Calculated properties

[r2SCAN] Sr2CuO5C (space group I-42m, no. 121): density ρ = 4.79 g/cm3
[r2SCAN+rVV10] SrBiGaS4 (space group P21/m): density ρ = 4.83 g/cm3
[r2SCAN] PdIr2Y3 (space group P4/mmm, no. 123): density ρ = 10.3 g/cm3
[r2SCAN+rVV10] Ba8SbP4 (space group F-43m, no. 216) (remark: elastically unstable): density ρ = 3.61 g/cm3
[r2SCAN] Sr2P3 (space group Pnna): density ρ = 3.62 g/cm3
[r2SCAN] La4RhAg3 (space group P4/mmm): density ρ = 7.72 g/cm3
[r2SCAN] Ga2Ti6N (space group I4/mmm, no. 139): density ρ = 5.49 g/cm3
[r2SCAN] CuInO3 (space group R3m): density ρ = 6.67 g/cm3
[r2SCAN+rVV10] SmSbTe (space group P4/nmm, no. 129): density ρ = 7.67 g/cm3
[r2SCAN+U] CrP4O11 (space group P21/c, no. 14): density ρ = 2.77 g/cm3
[r2SCAN] IrPdO4 (space group I41md, no. 109): density ρ = 9.34 g/cm3
[r2SCAN] GaCo4Zr (space group F-43m, no. 216): density ρ = 8.35 g/cm3
[r2SCAN+U] MoNb3O8 (space group Cm, no. 8): density ρ = 5.08 g/cm3
[r2SCAN+rVV10] CuBi2S4 (space group Pnma, no. 62): density ρ = 5.80 g/cm3
[r2SCAN+U+rVV10] N3H12FeP2O6F4 (space group P21/m, no. 11): density ρ = 2.35 g/cm3
[r2SCAN] Sr2Pd4AgSb3 (space group P-4m2): density ρ = 7.82 g/cm3
[r2SCAN] SrZn2F7 (space group Cmmm) (remark: elastically unstable): density ρ = 4.75 g/cm3
[r2SCAN] CoBaAs2 (space group Fmm2, no. 42): density ρ = 6.16 g/cm3
[r2SCAN] Mn2BaPN (space group Cmcm, no. 63) (remark: elastically unstable): density ρ = 5.18 g/cm3
[r2SCAN] Sr2RhPt3Ge4 (space group P-4m2): density ρ = 9.90 g/cm3
[r2SCAN] MnCoTe6 (space group R-3, no. 148): density ρ = 6.93 g/cm3
[r2SCAN] CuPO4 (space group Pnma) (remark: elastically unstable): density ρ = 3.39 g/cm3
[r2SCAN] trinickel silicide (Ni3Si) (space group Fm-3m, no. 225) (remark: elastically unstable): density ρ = 8.09 g/cm3 [lab value: Ni3Si (Pm-3m): density = 7.91 g/cm³ (X-ray)]
[r2SCAN] Au5Cu4Ge (space group P4/mmm, no. 123): density ρ = 14.3 g/cm3